With MS0, we obtain for kesterite Cu2CdGeS4 a harmonic mean of the directional hole effective masses of 0.397 m_e.

Calculations on Cu2TlAlSeS3 (P1, No. 1) with hybrid DFT (HSE06) yield a harmonic mean of the directional hole effective masses of 0.394 m_e and a ΔH_mix relative to Cu2TlAlSe4 (I-4) and Cu2TlAlS4 (I-4) of 3.438 meV atom⁻¹.

With r2SCAN+SOC, we obtain for Na2ThSnS4 (sodium thorium tin sulfide) (P2/m, No. 10) a harmonic mean of the directional hole effective masses of 0.765 m_e.

With hybrid DFT (HSE06), we obtain for MgAl2HfN4 (P2/m) a harmonic mean of the directional hole effective masses of 0.485 m_e.

With mTASK, we obtain for YInSb2S8 (C2/m, No. 12) a harmonic mean of the directional hole effective masses of 1.339 m_e.

With LMBJ, we obtain for YGaO2S (P4mm) a harmonic mean of the directional hole effective masses of 0.994 m_e.

Calculations on SrMgTi2O6 (Fm-3m) with DFT (r2SCAN) (remark: doubtful) yield a harmonic mean of the directional hole effective masses of 1.270 m_e.

With mBEEF, we obtain for NaCuS (sodium copper sulfide) (P4/nmm, No. 129) a harmonic mean of the directional hole effective masses of 0.663 m_e.

Calculations on Sc2CuAgSe4 (scandium copper silver selenide) (Cm, No. 8) with r2SCAN+rVV10 yield a harmonic mean of the directional hole effective masses of 0.400 m_e.

Calculations on GeB2ZrS3O3 (P1, No. 1) with r2SCAN+rVV10 yield a harmonic mean of the directional hole effective masses of 1.732 m_e.

Calculations on NaKInGaF6 (F-43m, No. 216) with DFT (LDA) (remark: doubtful) yield a harmonic mean of the directional hole effective masses of 1.463 m_e.

With r2SCAN+D3(BJ), we obtain for CaCdSn2O6 (calcium cadmium tin oxide) (Imm2, No. 44) (remark: doubtful) a harmonic mean of the directional hole effective masses of 1.972 m_e.

Calculations on CsLiZn2P2 (cesium lithium zinc phosphide) (P-3m1, No. 164) with vdW-DF yield a harmonic mean of the directional hole effective masses of 0.250 m_e.

With SCAN+rVV10, we obtain for Na2MgHfTe4 (sodium magnesium hafnium telluride) (P2/m, No. 10) a harmonic mean of the directional hole effective masses of 0.295 m_e.

Calculations on ordered Mg0.75Cd0.25O (P3m1, No. 156) with rMS-RPBEl yield a harmonic mean of the directional hole effective masses of 1.214 m_e.

Calculations on Li2HgSiS2Se2 (Fmm2, No. 42) with HISS+SOC (remark: doubtful) yield a harmonic mean of the directional hole effective masses of 0.887 m_e.

Calculations on GaAl2As2Sb (I-4m2, No. 119) with DFT (LDA) yield a harmonic mean of the directional hole effective masses of 0.161 m_e, a VRH shear modulus G of 37.28 GPa, a Hill-averaged Young's modulus of 94.62 GPa, an elastic stiffness coefficient c11 of 125.5 GPa and an elastic stiffness coefficient c12 of 27.89 GPa.

With HSEsol, we obtain for BaSrTlTaO6 (F-43m, No. 216) (remark: doubtful) a harmonic mean of the directional hole effective masses of 0.567 m_e.

Calculations on CdHgZn3S3Te2 (Cm, No. 8) with DFT (r2SCAN) yield a harmonic mean of the directional hole effective masses of 0.427 m_e and a ΔH_mix relative to Cd2Zn3S3Te2 (Cm) and Hg2Zn3S3Te2 (Cm) of 1.066 meV atom⁻¹.

With DFT-PBEsol, we obtain for Be2Zn3Se4Te (R3m, No. 160) a harmonic mean of the directional hole effective masses of 0.326 m_e, a VRH shear modulus G of 33.79 GPa, a Hill-averaged Young's modulus of 86.64 GPa, an elastic stiffness coefficient c11 of 116.3 GPa and an elastic stiffness coefficient c12 of 43.04 GPa.

Calculations on Sb3GaP4 (P3m1) with r2SCAN+D4+SOC (remark: doubtful: the gap is so narrow that the bands may be inverted) yield a harmonic mean of the directional hole effective masses of 0.548 m_e.

With DFT (LDA), we obtain for Mg4InGaSb2N8 (Pm, No. 6) (remark: doubtful) a harmonic mean of the directional hole effective masses of 0.468 m_e.

With DFT (LDA), we obtain for CsKScBiTe4 (P2/m, No. 10) (remark: doubtful) a harmonic mean of the directional hole effective masses of 0.465 m_e.

Calculations on SrPbF6 (strontium lead fluoride) (R-3, No. 148) with hybrid DFT (HSE06) (remark: doubtful) yield a harmonic mean of the directional hole effective masses of 5.867 m_e.